Computed values

According to PBEsol, the (010) face of W2MoGe3Si3 (space group Cm, monoclinic) (4.6 Å film) has a work function of 4.5 eV.

According to PBE, Co6NiRuSi16 (space group Fm-3m, cubic) (remark: doubtful: it includes the strain energy of another functional's geometry) has an E_f of -0.4 eV atom⁻¹.